Simulation summary

formula	case	theory	remark	result
Si/Ti-terminated Ti5Si3(0001) with adsorbed Ti(CH3)Cl3	-	rev-vdW-DF2	this method missed its lab check; the program warned about an electronic state; some starts fell apart, so it may be short-lived	adsorption energy E_ads (negative = bound) -2.87 eV; reaction energy to form it from solid titanium and gaseous CH4, HCl and H2 -5.80 eV
atomic Cl adsorbed on Si-terminated CoSi2(111) precovered with 3.4 (EtCp) per nm²	lateral cell area: 1.49 nm²	RPBE//rev-vdW-DF2	the same calculation in rev-vdW-DF2 missed its lab check on clean surfaces; the layer rearranges into a lower form than its reference	adsorption energy E_ads (negative = bound) -2.05 eV
Mo(CO)6* on CO-precovered Mo(321), 6.6 CO nm⁻²	lateral cell area: 1.67 nm²	rev-vdW-DF2	this method missed its lab check on clean surfaces; an adsorbed state may be short-lived	adsorption energy E_ads (negative = bound) -3.45 eV; shift in adsorption energy vs. the clean surface (positive if weaker) 1.91 eV
HCOOH* on CH2CHCH2-precovered Ru(0001), 2.9 CH2CHCH2 nm⁻²	lateral cell area: 1.02 nm²	optB88-vdW//rev-vdW-DF2	the same calculation in rev-vdW-DF2 missed its lab check on clean surfaces	adsorption energy E_ads (negative = bound) -0.90 eV; shift in adsorption energy vs. the clean surface (positive if weaker) -0.04 eV
SiMe4 adsorbed on hydroxylated monoclinic HfO2(001), with 7.6 bridging OH per nm²	coverage 0.95 per nm², intact	HSE06-D3//r2SCAN+rVV10	not checked against measurements	adsorption energy (negative if bound) -0.64 eV
ZnEt2 adsorbed on fluorinated α-Al2O3(0001), with 5.1 terminal F and 5.1 bridging F per nm²	undissociated, 0.73 molecules/nm²	rev-vdW-DF2//r2SCAN+rVV10	not checked against measurements; at best metastable, as a reacted form is lower in r2SCAN+rVV10; a bond of the surface opens	adsorption energy (negative if bound) -0.52 eV
CH3CH2OH/TiC(100) (bare surface)	undissociated, 0.82 molecules/nm²	vdW-DF2	the same calculation in r2SCAN+rVV10 missed its lab check	adsorption energy (negative if bound) -0.70 eV
SiH2(NHtBu)2 adsorbed on bare Ta(110)	coverage 0.81 per nm², intact	vdW-DF2	the same calculation in r2SCAN+rVV10 missed its lab check; at best metastable, as a reacted form is lower in r2SCAN+rVV10	adsorption energy (negative if bound) -1.62 eV